Calculated properties

Within scalar-relativistic ωB97M-V, the Br–Tl pair (neutral atoms, isolated) (lowest electronic state found, head-on collision, vs. center-of-mass energy) (remark: not checked against measurements) is found to have a classical turning point at 300 eV of 0.957 angstrom, a classical turning point at 1000 eV of 0.710 angstrom and a classical turning point at 3000 eV of 0.518 angstrom.

Within scalar-relativistic LDA, the Cd–Os pair (neutral atoms, isolated) (lowest electronic state found, head-on collision, vs. center-of-mass energy) (remark: not checked against measurements) is found to have a classical turning point at 300 eV of 0.977 angstrom, a classical turning point at 1000 eV of 0.739 angstrom and a classical turning point at 3000 eV of 0.545 angstrom.

an isolated pair of neutral Cr and Co atoms (lowest electronic state found, head-on collision, by centre-of-mass energy) was studied in scalar-relativistic MP2 (remark: not checked against measurements), where its classical turning point at 100 eV equals 0.893 angstrom, its classical turning point at 300 eV equals 0.698 angstrom, its classical turning point at 1000 eV equals 0.512 angstrom and its classical turning point at 3000 eV equals 0.3547 angstrom.

the Ar–Pb pair (neutral atoms, isolated) (lowest electronic state found, head-on collision, vs. center-of-mass energy) was studied in scalar-relativistic MP2 (remark: not checked against measurements), where its classical turning point at 300 eV equals 0.882 angstrom, its classical turning point at 1000 eV equals 0.634 angstrom and its classical turning point at 3000 eV equals 0.4426 angstrom.

the Sr–Au pair (neutral atoms, isolated) (lowest electronic state found, head-on collision, vs. center-of-mass energy) was studied in scalar-relativistic r2SCAN (remark: not checked against measurements), where its classical turning point at 1 eV equals 2.007 angstrom, its classical turning point at 3 eV equals 1.907 angstrom, its classical turning point at 10 eV equals 1.712 angstrom, its classical turning point at 30 eV equals 1.476 angstrom, its classical turning point at 100 eV equals 1.201 angstrom and its classical turning point at 300 eV equals 0.961 angstrom.

Within scalar-relativistic PBE0, an isolated pair of neutral Zr and Ba atoms (lowest electronic state found, head-on collision, by centre-of-mass energy) (remark: not checked against measurements) is found to have a classical turning point at 1000 eV of 0.708 angstrom and a classical turning point at 3000 eV of 0.507 angstrom.

Within scalar-relativistic MP2, the Cs–Re pair (neutral atoms, isolated) (lowest electronic state found, head-on collision, vs. center-of-mass energy) (remark: not checked against measurements; lacks spin-orbit coupling, which matters here; less sure, as one determinant describes the pair poorly) is found to have a classical turning point at 1 eV of 2.617 angstrom, a classical turning point at 3 eV of 2.158 angstrom and a classical turning point at 10 eV of 1.833 angstrom.

the Ta–Bi pair (neutral atoms, isolated) (lowest electronic state found, head-on collision, vs. center-of-mass energy) was studied in scalar-relativistic MP2 (remark: not checked against measurements; lacks spin-orbit coupling, which matters here), where its classical turning point at 1 eV equals 2.044 angstrom, its classical turning point at 3 eV equals 1.971 angstrom, its classical turning point at 10 eV equals 1.814 angstrom, its classical turning point at 30 eV equals 1.586 angstrom and its classical turning point at 100 eV equals 1.297 angstrom.

the Co–Br pair (neutral atoms, isolated) (lowest electronic state found, head-on collision, vs. center-of-mass energy) was studied in scalar-relativistic PBE0 (remark: not checked against measurements), where its classical turning point at 1 eV equals 1.679 angstrom, its classical turning point at 3 eV equals 1.608 angstrom, its classical turning point at 10 eV equals 1.455 angstrom, its classical turning point at 30 eV equals 1.252 angstrom, its classical turning point at 100 eV equals 1.005 angstrom and its classical turning point at 300 eV equals 0.793 angstrom.

the Ag–Cd pair (neutral atoms, isolated) (lowest electronic state found, head-on collision, vs. center-of-mass energy) was studied in scalar-relativistic Hartree-Fock (remark: not checked against measurements), where its classical turning point at 1 eV equals 2.297 angstrom, its classical turning point at 3 eV equals 2.061 angstrom, its classical turning point at 10 eV equals 1.782 angstrom, its classical turning point at 30 eV equals 1.522 angstrom, its classical turning point at 100 eV equals 1.231 angstrom and its classical turning point at 300 eV equals 0.964 angstrom.

an isolated pair of neutral Mo and Ru atoms (lowest electronic state found, head-on collision, by centre-of-mass energy) was studied in scalar-relativistic Hartree-Fock (remark: not checked against measurements), where its classical turning point at 10 eV equals 1.599 angstrom, its classical turning point at 30 eV equals 1.363 angstrom, its classical turning point at 100 eV equals 1.122 angstrom, its classical turning point at 300 eV equals 0.907 angstrom, its classical turning point at 1000 eV equals 0.680 angstrom and its classical turning point at 3000 eV equals 0.4817 angstrom.

Within scalar-relativistic PBE0, the Ar–In pair (neutral atoms, isolated) (lowest electronic state found, head-on collision, vs. center-of-mass energy) (remark: not checked against measurements) is found to have a classical turning point at 1 eV of 2.400 angstrom, a classical turning point at 3 eV of 2.073 angstrom, a classical turning point at 10 eV of 1.724 angstrom, a classical turning point at 30 eV of 1.419 angstrom, a classical turning point at 100 eV of 1.090 angstrom and a classical turning point at 300 eV of 0.824 angstrom.

an isolated Cd⁰–Cd⁰ atom pair (lowest electronic state found, head-on collision, vs. center-of-mass energy) was studied in scalar-relativistic PBE0 (remark: not checked against measurements), where its classical turning point at 1 eV equals 2.397 angstrom, its classical turning point at 3 eV equals 2.113 angstrom, its classical turning point at 10 eV equals 1.801 angstrom, its classical turning point at 30 eV equals 1.527 angstrom, its classical turning point at 100 eV equals 1.236 angstrom and its classical turning point at 300 eV equals 0.970 angstrom.

Within scalar-relativistic PBE0, the K–Co pair (neutral atoms, isolated) (lowest electronic state found, head-on collision, vs. center-of-mass energy) (remark: not checked against measurements) is found to have a classical turning point at 1000 eV of 0.4968 angstrom and a classical turning point at 3000 eV of 0.3316 angstrom.

Within scalar-relativistic LDA, the Cr–Ba pair (neutral atoms, isolated) (lowest electronic state found, head-on collision, vs. center-of-mass energy) (remark: not checked against measurements) is found to have a classical turning point at 1 eV of 1.965 angstrom, a classical turning point at 3 eV of 1.803 angstrom, a classical turning point at 10 eV of 1.593 angstrom, a classical turning point at 30 eV of 1.368 angstrom, a classical turning point at 100 eV of 1.095 angstrom and a classical turning point at 300 eV of 0.859 angstrom.

the Zn–Ag pair (neutral atoms, isolated) (lowest electronic state found, head-on collision, vs. center-of-mass energy) was studied in scalar-relativistic Hartree-Fock (remark: not checked against measurements), where its classical turning point at 1 eV equals 2.147 angstrom, its classical turning point at 3 eV equals 1.907 angstrom, its classical turning point at 10 eV equals 1.629 angstrom, its classical turning point at 30 eV equals 1.377 angstrom, its classical turning point at 100 eV equals 1.108 angstrom and its classical turning point at 300 eV equals 0.856 angstrom.